We ran r2SCAN (VASP) on substitutional Mg on the Al sublattice at an anti-phase boundary on (111) in scandium trialuminide [Pm-3m] (one half-crystal displaced by 1/2[1-10] relative to the other) and found that its Bader charge of Mg (on the site nearest the fault plane) is 1.4 e, its shortest Mg-Al distance (on the site nearest the fault plane) is 2.852 Å, its displacement of Mg off its site (on the site nearest the fault plane) is 0.02 Å, its Bader charge of Mg (far from the fault) is 1.4 e, its shortest Mg-Al distance (far from the fault) is 2.902 Å and its displacement of Mg off its site (far from the fault) is 0.00 Å.
We ran DFT-r2SCAN on substitutional F on the O site in B1 magnesia (q = +1) and found that its Bader charge of Mg (mean over 6 atoms 2.2 Å from the defect's centre) is 1.67 e and its Bader charge of O (mean over 9 atoms 2.9 Å from the defect's centre) is -1.66 e.
When Mg_W at the (110) stacking fault in tungsten disilicide [I4/mmm] (one half-crystal displaced by 1/4[1-11] relative to the other) is calculated with DFT-r2SCAN, the Bader charge of Mg (on the site nearest the fault plane) is 1.64 e, the distance from Mg to its nearest atom (on the site nearest the fault plane) is 2.589 Å, the Bader charge of Mg (far from the fault) is 1.63 e, the distance from Mg to its nearest atom (far from the fault) is 2.637 Å and the relaxation volume (far from the fault) is 5.1 Å³.